DFT results

1. Ti$_2$WO$_6$ in P$\bar{3}$1m: r²SCAN+U site magnetic moment (max.) 0.94 Bohr magnetons, net magnetization 0.24 T, ferromagnetic stabilization energy relative to the lowest competing magnetic order 2 meV per magnetic atom
2. Th$_3$RuAsO$_5$(102) surface in P4/nmm: r2SCAN meta-GGA surface energy per unit area 1.18 J/m²
3. rhombohedral Sb2Te3 in R-3m: r²SCAN's bands fitted to HSE06's (with spin-orbit coupling) HSE06+SOC band gap of the bands used 0.07 eV
4. NF$_3$ in Fd$\bar{3}$: r²SCAN+rVV10 ρ$_{calc}$ 1.83 g/cm3, energy of cohesion 2.38 eV atom⁻¹
5. Ti2GaC MAX phase in P63/mmc, (10-11) surface: r2SCAN meta-GGA surface energy per unit area 2.22 J/m²
6. ordered BeTe$_{0.5}$Se$_{0.5}$(320) surface in Pna2$_1$: r2SCAN meta-GGA surface energy per unit area 0.42 J/m²
7. CaIn$_2$O$_4$(311) surface in Fd$\bar{3}$m: r2SCAN meta-GGA surface energy per unit area 1.32 J/m²
8. BaHfS3 in Pnma, (101) surface: r²SCAN+rVV10 (remark: may be polar) surface energy per unit area 0.78 J/m²
9. AlWO4 in Cmmm, temperature: 300: r²SCAN+U c-axis lattice thermal conductivity at room temperature from the Boltzmann transport equation with r2SCAN+U 31.90 W m-1 K-1
10. Zr$_4$Mo$_3$Re$_3$Tc$_2$ in P4/mmm: r2SCAN meta-GGA volume 16.9 A^3/atom
11. SnTe in Pnma, temperature: 300, bands: hse06, carriers: holes, doping: 19: strained cells' stresses (r²SCAN+rVV10) longitudinal elastic constant supplied to AMSET 46 GPa
12. LiN$_3$ in C2/m: r²SCAN, quasi-harmonic to first order average linear CTE at room temperature (r2SCAN) 48.4 10⁻⁶/K, r2SCAN-calculated mean Grüneisen constant at room temperature 1.75, (∂P/∂T)_V at room temperature (r2SCAN) 4.56 MPa/K
13. triclinic Tl2Hg4AlCl9 in P1: HSEsol total magnetic moment per atom 0.00 μB/atom
14. YCu$_3$Be$_2$ in P6/mmm, spin-orbit: if heavy: phonons alone in r²SCAN, at 300 K ρ$_{ph}$(300 K) from r2SCAN with any SOC correction 16.67 micro-ohm cm, electron MFP at room temperature (r²SCAN, incl. SOC correction if any) 5.5 nm
15. Co$_9$Al$_7$(221) surface in Pm$\bar{3}$m: r2SCAN meta-GGA surface energy per unit area 2.56 J/m²
16. Ac$_2$O$_3$(10$\bar{1}$) surface in C2/m: DFT (PBEsol) surface energy per unit area 0.79 J/m²
17. Ca4YScN4 in P-3m1, at: M: r²SCAN+rVV10, harmonic lowest Γ-point optical phonon frequency (r2SCAN, negative if imaginary) 14 1/cm, highest zone-centre mode frequency from r²SCAN, neglecting LO–TO splitting 572 1/cm, lowest phonon frequency at cell-doubling wave vectors from r2SCAN (negative values denote imaginary modes) 9 1/cm, largest imaginary phonon frequency (r2SCAN, given as negative, 0 if none) 0 1/cm, highest frequency in the r²SCAN phonon dispersion 572 1/cm, mean vibrational frequency from the r²SCAN functional 282 1/cm
18. Cs$_2$Ga$_2$TaO$_5$(AsO$_4$) in P2$_1$/m: r2SCAN meta-GGA total magnetic moment per atom 0.00 μB/atom
19. layered α-LiAlO$_2$: r2SCAN meta-GGA high-frequency dielectric constant 2.91, minimum optical phonon frequency at q = 0 258 1/cm, highest optical phonon frequency for q → 0 including the nonanalytic term 857 1/cm
20. Y$_{14}$N$_9$S$_5$(0001) surface in R$\bar{3}$m: r2SCAN meta-GGA surface energy per unit area 1.73 J/m²
21. CaMg$_2$Bi$_2$ in P$\bar{3}$m1: r2SCAN meta-GGA computed E$_g$^dir 1.14 eV
22. C$_3$F in R$\bar{3}$m: rev-vdW-DF2 ρ$_{calc}$ 3.31 g/cm3, energy above the convex hull of competing phases 167 meV per atom
23. TaMo in Cmmm: r2SCAN meta-GGA shear elastic modulus 94 GPa, elastic modulus 249 GPa
24. ZrCuBi(001) surface in P4/nmm: r²SCAN+rVV10 WF 3.97 eV
25. MgTe$_9$ in C2: HSE06 hybrid DFT computed band-gap energy 0.94 eV
26. ZrOsTe in F$\bar{4}$3m: r²SCAN+rVV10 total magnetic moment per atom 0.00 μB/atom
27. Hg$_3$W$_4$Mo$_2$Se$_{12}$ in C2/m: r²SCAN+rVV10 heat of formation -0.55 eV atom⁻¹
28. Sr$_4$Bi$_2$Te in I$\bar{4}$2d: G0W0 with spin-orbit coupling computed band-gap energy 1.45 eV
29. ilmenite-type MgGeO$_3$ in R$\bar{3}$: a fit to the RPA's screening (on r²SCAN's bands) range-separation parameter μ 1.49 Å⁻¹
30. K2PdS2 in Immm: DFT (PBEsol) volume 23.6 A^3/atom
31. Na3InAs2 in Ibam: r²SCAN+rVV10 heat of formation -0.55 eV atom⁻¹
32. DyNbB4 in P6/mmm, (0001) surface: DFT (PBEsol) WF 3.17 eV